Calculated properties

Crystal; Space group; Case; Functional; Remark; Result
Sr₄GaSi₃; Pmm2; Ge at the Si position (Ge_Si) (site 1 of 3), 1 in 12; SG4; doubtful: it includes the strain energy of another functional's geometry; substitution energy E_sub -0.28 eV
FeCo5Al4; -; (110) film, about 8 Å thick, with Ga for the outermost Al; vdW-DF2; -; work function Φ 5.11 eV
MnPdP; P4/nmm; (100) surface, 7.3 Å film; HSE12s; -; magnetic moment 1.29 μB/atom
Ni2Ga2Al; P-3m1; (11-20) surface, 4.0 Å film; HSE06; doubtful: it includes the strain energy of another functional's geometry; surface energy per unit area 1.59 J m⁻²
LiSn3BiTe5; R3m; (11-20) surface, 6.6 Å film; HSEsol; -; electron affinity (EA) 4.24 eV
KHg₂AlS₄; I222; neutral Hg-on-Al antisite defect (Hg_Al), 32-atom cell, from the pure elements; HSE06; doubtful: it includes the strain energy of another functional's geometry; defect formation energy 4.64 eV
TaS₂; R3̄m; Ge at the S position (Ge_S) (site 1 of 2), 25% Ge; TASK; -; density of electronic states g(E) within roughly 0.4 eV on either side of the Fermi level 0.425 states/eV per atom
ordered Ga₀.₈Al₀.₂Sb; I4̄m2; -; PET-OMAD-S (machine-learned potential); -; lowest optical phonon frequency at Γ (imaginary shown as negative) 44.06 cm⁻¹
ZnN₆; C2; -; PET-OMat-S (machine-learned potential); -; B_0 15 GPa
ordered Ba₁.₅Sr₁.₅Mg; Immm; -; HSE06; doubtful: it includes the strain energy of another functional's geometry; ΔH_f -0.03 eV atom⁻¹
Ag₄Al₇(0 0 1) surface; C2/m; 13.1 Å film; LDA; -; calculated energy gap 0.00 eV
scheelite-type SrMoO₄; I4₁/a; Rh at the Sr position (Rh_Sr), 1 in 4; DD-RSH-CAM; -; "calculated maximum gap around the Fermi energy 5.141 eV; calculated E_LUMO − E_HOMO 5.141 eV; M_tot per cell 1 μB; max. atomic spin moment m_s 0.764 μB"
Sc₂IrCu; Fm3̄m; Zr at the Sc position (Zr_Sc), 1 in 16; PBEsol; -; density of electronic states g(E) within roughly 0.4 eV on either side of the Fermi level 0.610 states/eV per atom
Sc₅Ni₂Sn; Fmmm; neutral Sc vacancy (V_Sc) (3-fold site), 32-atom cell; PBEsol; -; density of electronic states g(E) within roughly 0.4 eV on either side of the Fermi level 1.084 states/eV per atom
Al₆PAs₅; C222; neutral As vacancy (V_As) (site 3 of 3), 48-atom cell; LDA; doubtful; "M_tot per cell 0.477 μB; max. atomic spin moment m_s 0.016 μB"
HgZn₄SSe₄; F222; -; r²SCAN; -; "absorption edge at α = 10 μm⁻¹ 2.331 eV; reflectance (589 nm) 23.77 %; RI at 589 nm 2.869; Im(ñ) at 589 nm 0.295; RI at 193 nm 2.080; Im(ñ) at 193 nm 2.096"